DFT results

| compound | symmetry | functional | result | expt. |
|---|---|---|---|---|
| In₄TiSe₄S₄ | No. 160 | HSE | computed min. direct gap 1.27 eV | - |
| hexagonal InN | - | HSE | computed min. direct gap 0.67 eV | band gap 0.69 eV |
| CaN₂ | No. 139 | HSE | computed min. direct gap 1.58 eV | - |
| HgGeF₆ | No. 148 | HSE | computed min. direct gap 4.96 eV; computed SOC-corrected band gap 4.81 eV | - |
| SrIn2Se2S2 | Cccm | HSEsol | computed min. direct gap 2.96 eV; computed SOC-corrected band gap 2.88 eV; ρ 4.76 g/cm^3; ΔE vs. competing phases 12 meV/atom | - |
| ZnSeO₃ | No. 62 | HSE | computed min. direct gap 5.36 eV; ρ 5.51 g/cm^3; ΔE vs. competing phases 71 meV/atom | ZnSeO3 (orthorhombic): density 4.75 g/cm³ (calculated from X-ray cell) |
| RbCuSe | No. 194 | HSE | computed min. direct gap 1.23 eV; computed SOC-corrected band gap 1.18 eV; ρ 4.73 g/cm^3; ΔE vs. competing phases 41 meV/atom | - |
| SrLaAlHfO₆ | No. 146 | HSE | computed min. direct gap 6.24 eV; computed SOC-corrected band gap 6.08 eV | - |
| NaWS₄ | No. 1 | HSE | computed min. direct gap 2.00 eV; computed SOC-corrected band gap 1.92 eV | - |
| monoclinic Ga₂Se₃ | - | HSE | computed min. direct gap 2.11 eV | band gap 1.98 eV (β, 300 K, electrical) |
| CdZn₆O₇ | No. 146 | HSE | computed min. direct gap 2.08 eV; ρ 5.87 g/cm^3; ΔE vs. competing phases 23 meV/atom | - |
| Sr₂CaF₆ | No. 139 | HSE | computed min. direct gap 9.19 eV | - |
| TiB₂O₅ | No. 14 | HSE | computed min. direct gap 3.82 eV | - |
| KLa₂AgTe₄ | No. 10 | HSE | computed min. direct gap 2.08 eV; computed SOC-corrected band gap 1.57 eV | - |
| CuMg₂AlS₄ | No. 31 | HSE | computed min. direct gap 3.57 eV | - |
| BiO(NO₃) | No. 11 | HSE | computed min. direct gap 4.24 eV; computed SOC-corrected band gap 3.81 eV | - |